Simulation summary

formula; space group; theory; result
CsNaHgSe; P4/nmm; r2SCAN+rVV10; "mercury electric field gradient (Vzz) 7.57 ×10²¹ V/m²; asymmetry parameter of the electric field gradient at Hg 0.00; abs(CQ) for Hg 70.8 MHz; highest-frequency Hg NQR line 35.4 MHz"
K2AgIrBr6; R-3; r2SCAN+rVV10; "iridium electric field gradient (Vzz) -2.19 ×10²¹ V/m²; asymmetry parameter of the electric field gradient at Ir 0.00; abs(CQ) for Ir 43.3 MHz; highest-frequency Ir NQR line 21.6 MHz"
Hf4NiPt; I422; DFT-r2SCAN; "hafnium electric field gradient (Vzz) 16.0 ×10²¹ V/m²; asymmetry parameter of the electric field gradient at Hf 1; abs(CQ) for Hf 1302 MHz; highest-frequency Hf NQR line 249 MHz"
NaHg2OsO4; I-4m2; r2SCAN+rVV10; "osmium electric field gradient (Vzz) 21.0 ×10²¹ V/m²; asymmetry parameter of the electric field gradient at Os 0.00"
IrPt2Au; R-3m; DFT-r2SCAN; "gold electric field gradient (Vzz) 0.42 ×10²¹ V/m²; asymmetry parameter of the electric field gradient at Au 0.00; abs(CQ) for Au 5.52 MHz; highest-frequency Au NQR line 2.76 MHz"
Y2Fe2Rh2IrB4; Fmmm; DFT-r2SCAN; "iridium electric field gradient (Vzz) 16.4 ×10²¹ V/m²; asymmetry parameter of the electric field gradient at Ir 0.24; abs(CQ) for Ir 323 MHz; highest-frequency Ir NQR line 163 MHz"
CuZnIrO4; Imma; r2SCAN+U; "iridium electric field gradient (Vzz) -18.0 ×10²¹ V/m²; asymmetry parameter of the electric field gradient at Ir 0.67; abs(CQ) for Ir 355 MHz; highest-frequency Ir NQR line 190 MHz"
Nb6WIr; Amm2; DFT-r2SCAN; "iridium electric field gradient (Vzz) 4.01 ×10²¹ V/m²; asymmetry parameter of the electric field gradient at Ir 0.68; abs(CQ) for Ir 79.1 MHz; highest-frequency Ir NQR line 42.4 MHz"
La5PtAg4; P4/mmm; DFT-r2SCAN; "platinum electric field gradient (Vzz) -1.85 ×10²¹ V/m²; asymmetry parameter of the electric field gradient at Pt 0.00"
Mn2Ir5SiB2; P4/mbm; DFT-r2SCAN; "boron electric field gradient (Vzz) 0.17 ×10²¹ V/m²; abs(CQ) for B 0.170 MHz; highest-frequency B NQR line 0.093 MHz"
RuPt2Sn4; R-3m; DFT-r2SCAN; "platinum electric field gradient (Vzz) -17.2 ×10²¹ V/m²; asymmetry parameter of the electric field gradient at Pt 0.00"
Na2HgAuBr6; P1; r2SCAN+rVV10; "mercury electric field gradient (Vzz) -40.4 ×10²¹ V/m²; asymmetry parameter of the electric field gradient at Hg 0.11; abs(CQ) for Hg 378 MHz; highest-frequency Hg NQR line 189 MHz; gold electric field gradient (Vzz) 7.84 ×10²¹ V/m²; asymmetry parameter of the electric field gradient at Au 0.05"
RbHg2F8; C2/m; r2SCAN+rVV10; "mercury electric field gradient (Vzz) 12.5 ×10²¹ V/m²; asymmetry parameter of the electric field gradient at Hg 0.63"
BaAg2Hg2O4; P4/nbm; DFT-r2SCAN; "mercury electric field gradient (Vzz) -63.5 ×10²¹ V/m²; asymmetry parameter of the electric field gradient at Hg 0.17; abs(CQ) for Hg 594 MHz; highest-frequency Hg NQR line 299 MHz"
SrTi2Ir2; I4/mmm; DFT-r2SCAN; "iridium electric field gradient (Vzz) -34.5 ×10²¹ V/m²; asymmetry parameter of the electric field gradient at Ir 0.00; abs(CQ) for Ir 681 MHz; highest-frequency Ir NQR line 341 MHz"
IrZnGe; P4/nmm; DFT-r2SCAN; "iridium electric field gradient (Vzz) 2.74 ×10²¹ V/m²; asymmetry parameter of the electric field gradient at Ir 0.00; abs(CQ) for Ir 54.0 MHz; highest-frequency Ir NQR line 27.0 MHz"
Ni8Pt2Sn; C2/m; DFT-r2SCAN; "platinum electric field gradient (Vzz) 3.71 ×10²¹ V/m²; asymmetry parameter of the electric field gradient at Pt 0.73"
OsOBr2; Immm; r2SCAN+rVV10; "osmium electric field gradient (Vzz) -37.0 ×10²¹ V/m²; asymmetry parameter of the electric field gradient at Os 0.18; abs(CQ) for Os 769 MHz; highest-frequency Os NQR line 387 MHz"
BiAuO3; Pbcm; DFT-r2SCAN; "gold electric field gradient (Vzz) 19.6 ×10²¹ V/m²; asymmetry parameter of the electric field gradient at Au 0.16"
Mg3Rh2IrSn3; P-62m; DFT-r2SCAN; "iridium electric field gradient (Vzz) 24.8 ×10²¹ V/m²; asymmetry parameter of the electric field gradient at Ir 0.00; abs(CQ) for Ir 489 MHz; highest-frequency Ir NQR line 245 MHz"
WPdPt2; P4/mmm; DFT-r2SCAN; "platinum electric field gradient (Vzz) -0.79 ×10²¹ V/m²; asymmetry parameter of the electric field gradient at Pt 0.00"
Ca4IrPt; C2/c; DFT-r2SCAN; "iridium electric field gradient (Vzz) -30.4 ×10²¹ V/m²; asymmetry parameter of the electric field gradient at Ir 0.21; abs(CQ) for Ir 600 MHz; highest-frequency Ir NQR line 302 MHz; platinum electric field gradient (Vzz) 9.36 ×10²¹ V/m²; asymmetry parameter of the electric field gradient at Pt 0.78"
Cs2HgCl4; Pnma; r2SCAN+rVV10; "mercury electric field gradient (Vzz) -8.57 ×10²¹ V/m²; asymmetry parameter of the electric field gradient at Hg 0.82; abs(CQ) for Hg 80.2 MHz; highest-frequency Hg NQR line 44.4 MHz"
TaAu; P4/nmm; DFT-r2SCAN; "gold electric field gradient (Vzz) -4.71 ×10²¹ V/m²; asymmetry parameter of the electric field gradient at Au 0.00"